Pb2CdSe2Te in P-3m1 / MACE-MPA-0 (machine-learned potential) / cell volume per atom 29.4 Å³/atom
AgH<sub>3</sub>NBr(010) in No. 11, slab thickness = 14.8 Å / HISS / valence band maximum below the vacuum level 6.43 eV
VGe<sub>2</sub>(11-20) in No. 180, slab thickness = 6.3 Å / PBEsol / surface energy 1.55 J m⁻²
Pt<sub>3</sub>Ni<sub>7</sub> in No. 12 / PET-OMat-S (machine-learned potential) / bulk modulus B 212 GPa
MgLa<sub>2</sub>Al(110) in No. 225, slab thickness = 13.5 Å / HSE06 / vacuum work function 3.36 eV
UPtIn(10-10) in No. 189, slab thickness = 6.3 Å / PBEsol / N(E) within ~0.2 eV of E<sub>F</sub> 2.817 states/eV per atom / DOS spin polarization near E<sub>F</sub> 68.75 % / maximum local spin moment 2.370 μ_B
SnZnSSe in No. 156, 2D slab, 2L / r2SCAN+rVV10 / mean nearest-neighbour (NN) spacing 2.478 Å / geometric thickness (center to center of the outermost atoms) 12.85 Å / mean interlayer distance 8.008 Å
Sc<sub>4</sub>Ru<sub>2</sub>GaSn in No. 166, aluminum substitutional on gallium, 1 of 4 replaced / r²SCAN / substitution energy 0.28 eV
Pt<sub>5</sub>Zn<sub>2</sub>Al in No. 55 / r²SCAN / N(E) within ~0.4 eV of E<sub>F</sub> 0.355 states/eV per atom
Ba<sub>3</sub>ScPb<sub>2</sub>O<sub>9</sub> in No. 164, antimony substitutional on lead, 1 of 4 replaced / PBEsol / substitution energy -4.19 eV
NaMg<sub>2</sub>AlSeS<sub>3</sub> in No. 8 / HSE06 / cell volume per atom 23.5 Å³/atom
GdPt<sub>2</sub>In(10-10) in No. 194, slab thickness = 7.9 Å / PBEsol+SOC / surface energy 1.68 J m⁻²
HfAs(001) in No. 63, slab thickness = 4.4 Å / HISS / valence band maximum below the vacuum level 4.30 eV
Co<sub>2</sub>Pt(110) in No. 139, slab thickness = 9.3 Å / LDA / vacuum work function 5.40 eV
Ga<sub>2</sub>SbS<sub>4</sub>(100) in No. 87, slab thickness = 14.4 Å / r²SCAN / mean nearest-neighbour (NN) spacing 2.319 Å / film thickness t from the outermost nuclear positions 13.59 Å / minimum nearest-neighbour distance 2.234 Å
La<sub>2</sub>BiSbTe<sub>2</sub> in No. 115, tungsten substitutional on bismuth, 1 of 4 replaced / HSE06 (remark: doubtful: the moment doesn't fit the electron count, so bands are partly filled on this k-mesh) / computed highest occupied to lowest unoccupied eigenvalue gap 0.000 eV / total magnetic moment per cell 4.503 μ_B / maximum local spin moment 2.953 μ_B
K<sub>2</sub>NiO<sub>2</sub>(110) in No. 139, slab thickness = 11.1 Å / HSE06 / maximum local spin moment 1.475 μ_B
FeBi2SnO6 in P21/c, (010) surface, 6.0 Å film / SevenNet-0 (machine-learned potential) / surface energy 0.54 J m⁻²
BeHg<sub>4</sub>S<sub>2</sub>Se<sub>3</sub> in No. 44 / PBEsol (remark: doubtful: it relaxed to a cell whose proportions differ from the given one's by over 8%) / cell volume per atom 24.9 Å³/atom
Ba<sub>2</sub>Mg<sub>4</sub>Sn<sub>3</sub>Ge in No. 115, neutral interstitial tin, supercell size: 30 atoms / HISS / N(E) within ~0.4 eV of E<sub>F</sub> 0.180 states/eV per atom
MgCdZn<sub>3</sub>Te<sub>5</sub> in No. 44 / r²SCAN / average electron effective mass 0.13 m₀
CrPd<sub>2</sub>Au<sub>6</sub>(001) in No. 12, slab thickness = 12.1 Å / PBEsol (remark: not the ground state) / N(E) within ~0.2 eV of E<sub>F</sub> 0.545 states/eV per atom / DOS spin polarization near E<sub>F</sub> 39.49 % / maximum local spin moment 3.369 μ_B
Y4Sc3 in I4/mmm, (110) surface, 12.1 Å film / PBEsol / mean nearest-neighbour (NN) spacing 3.181 Å / film thickness t from the outermost nuclear positions 9.617 Å / minimum nearest-neighbour distance 2.996 Å
ScZr<sub>5</sub>Ru<sub>4</sub>(110) in No. 123, slab thickness = 9.2 Å / r²SCAN / mean nearest-neighbour (NN) spacing 2.735 Å / film thickness t from the outermost nuclear positions 7.175 Å / minimum nearest-neighbour distance 2.628 Å
Ni<sub>4</sub>Cu<sub>2</sub>Ag<sub>2</sub>In<sub>3</sub>Sn in No. 44 / MACE-MPA-0 (machine-learned potential) / cell volume per atom 17.9 Å³/atom
LiZnCl<sub>3</sub> in No. 36, 2D slab, 2L / rVV10 / computed direct band gap 4.165 eV
SrPd<sub>4</sub>Bi<sub>2</sub>(100) in No. 136, slab thickness = 12.3 Å / BEEF-vdW / vacuum work function 3.55 eV
SnF3 in Fm-3m / HISS / computed maximum bandgap in the neighbourhood of the Fermi energy 4.971 eV / computed highest occupied to lowest unoccupied eigenvalue gap 4.971 eV
Nb2V2C3 in R3m, W substituting for Nb (6-fold site), 1 in 8 / mBEEF / N(E) within ~0.4 eV of E<sub>F</sub> 0.528 states/eV per atom
Ba<sub>4</sub>LaO<sub>5</sub>(100) in No. 79, slab thickness = 17.1 Å / PBEsol / surface energy 0.58 J m⁻²
La<sub>2</sub>SbSe(11-20) in No. 166, slab thickness = 11.1 Å / HSE06 / vacuum work function 2.84 eV
TaW3Mo2 in P4/mmm / PBEsol / bulk modulus B 289 GPa